Simulation summary

r2SCAN+rVV10 gives Au1 La6 Te5 [C2/m, No. 12] a La 5d contribution to N(EF) in states per eV per La atom of 0.72, a La 4f contribution to N(EF) in states per eV per La atom of 0.12, an Au 5d contribution to N(EF) in states per eV per Au atom of 0.055, a Te 5s contribution to N(EF) in states per eV per Te atom of 0.005 and a Te 5p contribution to N(EF) in states per eV per Te atom of 0.077.

r2SCAN+rVV10 predicts that As2 Bi3 La6 Te1 [C2/m, No. 12] has a Te 5s contribution to N(EF) in states per eV per Te atom of 0.002 and a Te 5p contribution to N(EF) in states per eV per Te atom of 0.041.

DFT (r2SCAN) predicts that Mo1 Ta4 W3 [Pmmm, No. 47] has a Ta 5d contribution to N(EF) in states per eV per Ta atom of 0.51, a W 5d contribution to N(EF) in states per eV per W atom of 0.82 and a Mo 4d contribution to N(EF) in states per eV per Mo atom of 0.77.

DFT (r2SCAN) gives Fe1 In1 Pt6 [P4/mmm, No. 123] a Fe 3d contribution to N(EF) in states per eV per Fe atom of 0.22, a Pt 5d contribution to N(EF) in states per eV per Pt atom of 0.82, an In 5s contribution to N(EF) in states per eV per In atom of 0.049 and an In 5p contribution to N(EF) in states per eV per In atom of 0.090.

DFT (r2SCAN) predicts that La1 Ni2 P2 Sc1 [P-3m1, No. 164] has a La 5d contribution to N(EF) in states per eV per La atom of 0.65, a La 4f contribution to N(EF) in states per eV per La atom of 0.037, a Sc 3d contribution to N(EF) in states per eV per Sc atom of 0.37, a Ni 3d contribution to N(EF) in states per eV per Ni atom of 0.26 and a P 3p contribution to N(EF) in states per eV per P atom of 0.12.

DFT (r2SCAN) gives As1 Co2 N1 Y1 [Cmcm, No. 63] an Y 4d contribution to N(EF) in states per eV per Y atom of 0.22, a Co 3d contribution to N(EF) in states per eV per Co atom of 0.92, an As 4s contribution to N(EF) in states per eV per As atom of 0.023, an As 4p contribution to N(EF) in states per eV per As atom of 0.20 and a N 2p contribution to N(EF) in states per eV per N atom of 0.21.

DFT (r2SCAN) gives Co1 Ni1 Rh1 Ta1 [Pmmm, No. 47] a Ta 5d contribution to N(EF) in states per eV per Ta atom of 0.10, a Co 3d contribution to N(EF) in states per eV per Co atom of 0.50, a Ni 3d contribution to N(EF) in states per eV per Ni atom of 0.22 and a Rh 4d contribution to N(EF) in states per eV per Rh atom of 0.19.

DFT (r2SCAN) gives Al10 Ce1 Mn2 [Cmcm, No. 63] a Ce 5d contribution to N(EF) in states per eV per Ce atom of 0.48, a Ce 4f contribution to N(EF) in states per eV per Ce atom of 1.96, a Mn 3d contribution to N(EF) in states per eV per Mn atom of 0.88 and an Al 3p contribution to N(EF) in states per eV per Al atom of 0.18.

DFT (r2SCAN) predicts that Fe1 Mg13 [C2/m, No. 12] has a Fe 3d contribution to N(EF) in states per eV per Fe atom of 1.28.

DFT (r2SCAN) gives Al1 Ba2 Ca1 Sn2 [Ibam, No. 72] a Ba 5d contribution to N(EF) in states per eV per Ba atom of 0.80, a Ca 3d contribution to N(EF) in states per eV per Ca atom of 0.36, an Al 3p contribution to N(EF) in states per eV per Al atom of 0.22, a Sn 5s contribution to N(EF) in states per eV per Sn atom of 0.013 and a Sn 5p contribution to N(EF) in states per eV per Sn atom of 0.16.

DFT (r2SCAN) gives Rh1 Ta1 Ti1 W1 [F-43m, No. 216] a Ti 3d contribution to N(EF) in states per eV per Ti atom of 0.27, a Ta 5d contribution to N(EF) in states per eV per Ta atom of 0.25, a W 5d contribution to N(EF) in states per eV per W atom of 0.15 and a Rh 4d contribution to N(EF) in states per eV per Rh atom of 0.33.

DFT (r2SCAN) gives Ga4 Ni1 Ru2 Sc1 [R-3m, No. 166] a Sc 3d contribution to N(EF) in states per eV per Sc atom of 0.59, a Ni 3d contribution to N(EF) in states per eV per Ni atom of 0.19, a Ru 4d contribution to N(EF) in states per eV per Ru atom of 0.45, a Ga 4s contribution to N(EF) in states per eV per Ga atom of 0.031 and a Ga 4p contribution to N(EF) in states per eV per Ga atom of 0.14.

r2SCAN+rVV10 gives As2 La4 P1 Sb1 [P2/m, No. 10] a P 3p contribution to N(EF) in states per eV per P atom of 0.023.

DFT (r2SCAN) gives In1 Ir1 Rh1 Y1 [F-43m, No. 216] an Y 4d contribution to N(EF) in states per eV per Y atom of 0.14, a Rh 4d contribution to N(EF) in states per eV per Rh atom of 0.39, an Ir 5d contribution to N(EF) in states per eV per Ir atom of 0.17, an In 5s contribution to N(EF) in states per eV per In atom of 0.009 and an In 5p contribution to N(EF) in states per eV per In atom of 0.16.

DFT (r2SCAN) predicts that As3 Sc2 Y1 [P-3m1, No. 164] has an Y 4d contribution to N(EF) in states per eV per Y atom of 0.12, a Sc 3d contribution to N(EF) in states per eV per Sc atom of 0.12, an As 4s contribution to N(EF) in states per eV per As atom of 0.00 and an As 4p contribution to N(EF) in states per eV per As atom of 0.075.

DFT (r2SCAN) gives tau4-FeAl₃Si₂ [Pbcn, No. 60] a Fe 3d contribution to N(EF) in states per eV per Fe atom of 0.53, an Al 3p contribution to N(EF) in states per eV per Al atom of 0.12 and a Si 3p contribution to N(EF) in states per eV per Si atom of 0.20.

DFT (r2SCAN) gives Cu1 Hf4 Ir1 [P4/mmm, No. 123] a Hf 5d contribution to N(EF) in states per eV per Hf atom of 0.42, an Ir 5d contribution to N(EF) in states per eV per Ir atom of 0.43 and a Cu 3d contribution to N(EF) in states per eV per Cu atom of 0.083.

DFT (r2SCAN) gives Ag2 Al3 Sr2 [C2/m, No. 12] a Sr 4d contribution to N(EF) in states per eV per Sr atom of 0.52, an Ag 4d contribution to N(EF) in states per eV per Ag atom of 0.062 and an Al 3p contribution to N(EF) in states per eV per Al atom of 0.44.

DFT (r2SCAN) predicts that Co2 Ga2 V3 [R-3m, No. 166] has a V 3d contribution to N(EF) in states per eV per V atom of 0.88, a Co 3d contribution to N(EF) in states per eV per Co atom of 0.50, a Ga 4s contribution to N(EF) in states per eV per Ga atom of 0.015 and a Ga 4p contribution to N(EF) in states per eV per Ga atom of 0.18.

r2SCAN+rVV10 predicts that Y4IrCl5 [C2/m] has an Y 4d contribution to N(EF) in states per eV per Y atom of 0.65, an Ir 5d contribution to N(EF) in states per eV per Ir atom of 0.091 and a Cl 3p contribution to N(EF) in states per eV per Cl atom of 0.035.

DFT (r2SCAN) predicts that In1 Li2 Mn1 S4 [P2/m, No. 10] has a Mn 3d contribution to N(EF) in states per eV per Mn atom of 0.52, an In 5s contribution to N(EF) in states per eV per In atom of 0.003, an In 5p contribution to N(EF) in states per eV per In atom of 0.011 and a S 3p contribution to N(EF) in states per eV per S atom of 0.29.

r2SCAN+rVV10 gives NaCl-type thorium monoarsenide a Th 6d contribution to N(EF) in states per eV per Th atom of 0.71, a Th 5f contribution to N(EF) in states per eV per Th atom of 0.41, an As 4s contribution to N(EF) in states per eV per As atom of 0.004 and an As 4p contribution to N(EF) in states per eV per As atom of 0.091.

DFT (r2SCAN) predicts that Cu1 Ga2 Sr1 [Cmcm, No. 63] has a Sr 4d contribution to N(EF) in states per eV per Sr atom of 0.42, a Cu 3d contribution to N(EF) in states per eV per Cu atom of 0.099, a Ga 4s contribution to N(EF) in states per eV per Ga atom of 0.053 and a Ga 4p contribution to N(EF) in states per eV per Ga atom of 0.39.

r2SCAN+rVV10 gives Ag1 K4 Pu3 S8 [C2/m, No. 12] an Ag 4d contribution to N(EF) in states per eV per Ag atom of 0.083, a Pu 6d contribution to N(EF) in states per eV per Pu atom of 0.078, a Pu 5f contribution to N(EF) in states per eV per Pu atom of 2.32 and a S 3p contribution to N(EF) in states per eV per S atom of 0.064.